* chalcopyrite CdSiAs2: TPSSh calculated max. energy gap near E_F 1.349 eV, calculated electronic gap between occupied and empty levels 1.349 eV; vs experiment: band gap = 1.55 eV (chalcopyrite)
* montroydite (HgO), bismuth at the mercury position, on 1 of 16 sublattice sites: HSE06+D3(BJ) calculated max. energy gap near E_F 1.153 eV, calculated electronic gap between occupied and empty levels 0.000 eV; vs experiment: undoped HgO (Pnma): band gap = 2.15 eV (300 K)
* BeCd2SeTe2 (I-4m2), aluminum at the beryllium position, on 1 of 5 sublattice sites: HSE06 calculated max. energy gap near E_F 1.616 eV, calculated electronic gap between occupied and empty levels 0.000 eV
* Fr3TeSe (P3), neutral vacancy on the tellurium sublattice (site 2 of 2), supercell size: 30 atoms: r2SCAN (remark: doubtful: the moment doesn't fit the electron count, so bands are partly filled on this k-mesh) calculated max. energy gap near E_F 0.760 eV, calculated electronic gap between occupied and empty levels 0.000 eV
* Ag2CdSnS2Se2 (C2), bromine at the selenium position, on 1 of 8 sublattice sites: HSE06 (remark: doubtful) calculated max. energy gap near E_F 0.546 eV
* Ga4AlP2As3 (Imm2), neutral P-on-Ga antisite (site 4 of 4), 50-atom cell: M06-SX (remark: doubtful) calculated max. energy gap near E_F 0.944 eV
* ZnCd3Se4 (P-43m), neutral zinc on the cadmium site, supercell size: 32 atoms: r2SCAN calculated max. energy gap near E_F 1.161 eV, calculated electronic gap between occupied and empty levels 1.161 eV
* GaPSe3Te (P1), aluminum at the gallium position, on 1 of 6 sublattice sites: PBEsol calculated max. energy gap near E_F 0.703 eV, calculated electronic gap between occupied and empty levels 0.703 eV
* wurtz-stannite MgCu2SiS4: DD-RSH-CAM calculated max. energy gap near E_F 3.770 eV, calculated electronic gap between occupied and empty levels 3.770 eV; vs experiment: band gap = 3.2 eV (orthorhombic)
* In2Ga2AlN5 (I-4m2), neutral gallium on the indium site, supercell size: 50 atoms: GW (G₀W₀@PBE) calculated max. energy gap near E_F 1.370 eV, calculated electronic gap between occupied and empty levels 1.370 eV
* HfSn2S2Se4, 2D slab: HISS calculated max. energy gap near E_F 1.496 eV, calculated electronic gap between occupied and empty levels 1.496 eV
* Se2S (P21), neutral vacancy on the sulfur sublattice, supercell size: 48 atoms: HSE06+D3(BJ) calculated max. energy gap near E_F 1.531 eV, calculated electronic gap between occupied and empty levels 1.531 eV